First-principles data

oxygen interstitial (O_i) in a-In-Ga-Zn-O with In:Ga:Zn = 2:1:1 (at a site where it rests at charge 0 as a peroxide ion, with O bonded to Ga at 2.01 Å, In at 2.18 Å, and O bonded to In at 2.20 Å, In at 2.21 Å, In at 2.60 Å) was studied in HISS (remark: a learned potential made the glass; not checked against measurements, and a related check on crystals missed; one site in one model), where its (0/−2) CTL below the CBM equals 1.05 eV and its (0/−2) CTL above the VBM equals 2.33 eV. interstitial H in amorphous In-Ga-Zn oxide (In:Ga:Zn = 2:1:3) (162-atom sample no. 6) was studied in HSE06 (remark: a learned potential made the glass; not checked against measurements; the RPA puts such levels lower in energy; the trap may ionise in a larger cell), where its depth of the thermodynamic transition level ε(+1/-1) below the CBM, using the most stable site for each charge equals -0.98 eV. substitutional N on the O site in amorphous Ga-Zn-O (Ga:Zn = 1:5) (at an O site originally bonded to Ga at 1.80 Å, Ga at 1.82 Å, Zn at 1.96 Å) was studied in HSE06 (remark: a learned potential made the glass; not checked against measurements, and a related check on crystals missed; the RPA puts such levels lower in energy; one site in one model; includes a lasting rearrangement of the glass), where its (+1/−1) CTL below the CBM equals 1.17 eV. substitutional N on the O site in amorphous In-Ga-O (In:Ga = 1:5) (at an O site originally bonded to Ga at 1.89 Å, Ga at 1.93 Å, Ga at 2.06 Å, Ga at 2.28 Å) was studied in HISS (remark: a learned potential made the glass; not checked against measurements, and a related check on crystals missed; a single hole may be bound too weakly; one site in one model; includes a lasting rearrangement of the glass), where its (+1/0) CTL below the CBM equals 2.20 eV and its (+1/0) CTL above the VBM equals 1.97 eV. N on O's site in amorphous In-Ga-Zn oxide (In:Ga:Zn = 2:1:2) (at an O site originally bonded to Zn at 2.01 Å, In at 2.08 Å, In at 2.19 Å, In at 2.24 Å) was studied in HISS (remark: a learned potential made the glass; not checked against measurements, and a related check on crystals missed; a single hole may be bound too weakly; one site in one model), where its (+1/0) CTL below the CBM equals 0.58 eV, its (0/−1) CTL below the CBM equals 1.36 eV, its (+1/0) CTL above the VBM equals 2.75 eV and its (0/−1) CTL above the VBM equals 1.96 eV. hydrogen interstitial (H_i) in a-In-Ga-Zn-O with In:Ga:Zn = 3:1:1 (168-atom sample no. 6) was studied in HISS (remark: a learned potential made the glass; not checked against measurements), where its conduction band minimum minus the (+1/-1) transition level from the lowest formation energy over sites in each charge state (only the hydride included for -1) equals -0.80 eV and its depth of the thermodynamic transition level ε(+1/-1) below the CBM, using the most stable site for each charge equals -0.32 eV. Within DD-PBE0, an interstitial O2 molecule in amorphous In2O3 (mean over sites beside voids) (remark: a learned potential made the glass; not checked against measurements, and a related check on crystals missed) is found to have a (0/−2) CTL below the CBM of 0.53 eV, a (0/−1) CTL below the CBM of 0.64 eV and a (−1/−2) CTL below the CBM of 0.42 eV. O interstitial in low-density amorphous InGaZnO4 (4.75 g/cm³) (at a site where it rests at charge 0 as a peroxide ion, with O bonded to Ga at 1.94 Å, Zn at 2.21 Å, and O bonded to Ga at 2.05 Å, In at 2.21 Å) was studied in HSE06 (remark: a learned potential made the glass; not checked against measurements, and a related check on crystals missed; the RPA puts such levels lower in energy; one site in one model; includes a lasting rearrangement of the glass), where its (0/−2) CTL below the CBM equals 1.32 eV. oxygen interstitial (O_i) in a-In-Ga-Zn-O with In:Ga:Zn = 5:1:3 (at a site where it rests at charge 0 as a peroxide ion, with O bonded to In at 2.15 Å, In at 2.15 Å, Ga at 2.33 Å, and O bonded to Ga at 1.91 Å, In at 2.51 Å) was studied in HSE06 (remark: a learned potential made the glass; not checked against measurements, and a related check on crystals missed; the RPA puts such levels lower in energy; one site in one model), where its (0/−2) CTL below the CBM equals 0.70 eV. Within HISS, the O-site F dopant in amorphous InGaZnO (In/Ga/Zn = 1/3/6) (at an O site originally bonded to In at 2.12 Å, Zn at 2.15 Å, In at 2.29 Å, In at 2.41 Å) (remark: a learned potential made the glass; not checked against measurements; one site in one model) is found to have a (+1/−1) CTL below the CBM of 0.02 eV. Within HSE06, interstitial H in amorphous Ga-Zn oxide (Ga:Zn = 1:1) (mean over sites) (remark: a learned potential made the glass; not checked against measurements; the RPA puts such levels lower in energy) is found to have a thermodynamic transition level (+1/-1) below EC (only the hydride considered at q = -1) of -0.34 eV. a peroxo defect of charge +2 arising from hole self-trapping in noncrystalline In-Ga oxide (In:Ga molar ratio 1:2) (on atoms within a few Å of an O site at the top of the valence band, originally bonded to Ga at 1.95 Å, In at 2.14 Å, In at 2.23 Å) was studied in DD-PBE0 (remark: a learned potential made the glass; not checked against measurements, and a related check on crystals missed; one site in one model), where its (+2/0) CTL below the CBM equals 1.94 eV and its (+2/0) CTL above the VBM equals 1.99 eV. N on O's site in amorphous In-Ga-Zn oxide (In:Ga:Zn = 2:3:1) (at an O site originally bonded to Ga at 1.95 Å, Ga at 2.12 Å, In at 2.13 Å, In at 2.30 Å) was studied in HISS (remark: a learned potential made the glass; not checked against measurements, and a related check on crystals missed; one site in one model), where its (+1/−1) CTL below the CBM equals 1.49 eV and its (+1/−1) CTL above the VBM equals 1.98 eV. Within HISS, substitutional N on the O site in amorphous In-Ga-O (In:Ga = 3:1) (at an O site originally bonded to Ga at 1.84 Å, Ga at 1.98 Å, In at 2.24 Å, In at 2.43 Å) (remark: a learned potential made the glass; not checked against measurements, and a related check on crystals missed; one site in one model) is found to have a (+1/−1) CTL below the CBM of 0.69 eV and a (+1/−1) CTL above the VBM of 2.56 eV. Within r2SCAN, the O-site N dopant in amorphous InGaZnO (In/Ga/Zn = 4/2/3) (at an O site originally bonded to In at 2.05 Å, In at 2.10 Å, In at 2.11 Å) (remark: a learned potential made the glass; not checked against measurements, and a related check on crystals missed; the RPA puts such levels lower in energy; one site in one model) is found to have a (+1/−1) CTL below the CBM of 0.45 eV. Within HISS, the O-site N dopant in amorphous InGaZnO (In/Ga/Zn = 10/1/1) (at an O site originally bonded to In at 2.15 Å, In at 2.15 Å, In at 2.21 Å, In at 2.21 Å) (remark: a learned potential made the glass; not checked against measurements, and a related check on crystals missed; a single hole may be bound too weakly; one site in one model) is found to have a (+1/0) CTL below the CBM of 1.50 eV, a (0/−1) CTL below the CBM of 1.44 eV, a (+1/0) CTL above the VBM of 1.49 eV and a (0/−1) CTL above the VBM of 1.54 eV. Within r2SCAN+rVV10 with spin–orbit coupling, Ti on N's site in free-standing monolayer h-BN (remark: the same atoms are lower as another defect; the conduction band edge is a weakly bound state; such values missed their lab check) is found to have a (+2/+1) CTL below the CBM of 6.33 eV, a (+1/0) CTL below the CBM of 3.87 eV and a (0/−1) CTL below the CBM of 1.39 eV. Within r2SCAN, the O-site N dopant in amorphous InGaZnO (In/Ga/Zn = 1/3/2) (at an O site originally bonded to Ga at 1.87 Å, In at 2.07 Å, In at 2.07 Å) (remark: a learned potential made the glass; not checked against measurements, and a related check on crystals missed; the RPA puts such levels lower in energy; one site in one model) is found to have a (+1/−1) CTL below the CBM of 1.04 eV. interstitial O2 in a-InGaZnO with In:Ga:Zn = 1:1:2 (at a site beside a void where it rests at charge 0 as a triplet O2 molecule, with O bonded to no metal, and O bonded to no metal) was studied in HSE06 (relaxed in HSE06) (remark: a learned potential made the glass; not checked against measurements, and a related check on crystals missed; one site in one model; includes a lasting rearrangement of the glass), where its (0/−2) CTL below the CBM equals 0.88 eV and its (−1/−2) CTL below the CBM equals 1.07 eV. O interstitial in an amorphous In-Zn mixed oxide (In:Zn = 1:5 by moles of metal) (at a site where it rests at charge 0 as a peroxide ion, with O bonded to Zn at 1.99 Å, Zn at 2.01 Å, Zn at 2.30 Å, and O bonded to Zn at 1.96 Å, Zn at 2.05 Å) was studied in HSE06 (remark: a learned potential made the glass; not checked against measurements, and a related check on crystals missed; the RPA puts such levels lower in energy; one site in one model), where its (0/−2) CTL below the CBM equals 0.36 eV. Within DD-PBE0, the O-site N dopant in amorphous InGaZnO (In/Ga/Zn = 1/4/1) (at an O site originally bonded to Ga at 1.81 Å, Ga at 1.93 Å, Ga at 1.94 Å) (remark: a learned potential made the glass; not checked against measurements, and a related check on crystals missed; a single hole may be bound too weakly; one site in one model) is found to have a (+1/0) CTL below the CBM of 1.57 eV and a (+1/0) CTL above the VBM of 2.77 eV. substitutional N on the O site in amorphous In-Ga-O (In:Ga = 2:1) (at an O site originally bonded to Ga at 1.83 Å, In at 2.03 Å, In at 2.11 Å) was studied in HISS (remark: a learned potential made the glass; not checked against measurements, and a related check on crystals missed; a single hole may be bound too weakly; one site in one model), where its (+1/0) CTL below the CBM equals 0.95 eV, its (0/−1) CTL below the CBM equals 0.68 eV, its (+1/0) CTL above the VBM equals 2.54 eV and its (0/−1) CTL above the VBM equals 2.81 eV. oxygen interstitial (O_i) in a-In-Ga-Zn-O with In:Ga:Zn = 3:2:1 (at a site where it rests at charge 0 as a peroxide ion, with O bonded to In at 2.15 Å, Zn at 2.17 Å, In at 2.55 Å, and O bonded to Ga at 1.88 Å, Zn at 2.19 Å) was studied in HSE06 (relaxed in HSE06) (remark: a learned potential made the glass; not checked against measurements, and a related check on crystals missed; the RPA puts such levels lower in energy; one site in one model), where its (0/−2) CTL below the CBM equals 0.85 eV. substitutional N on the O site in amorphous In-Zn-O (In:Zn = 5:1) (at an O site originally bonded to Zn at 1.86 Å, Zn at 1.98 Å, In at 2.04 Å) was studied in HSE06 (relaxed in HSE06) (remark: a learned potential made the glass; not checked against measurements, and a related check on crystals missed; the RPA puts such levels lower in energy; one site in one model), where its (+1/−1) CTL below the CBM equals 0.00 eV.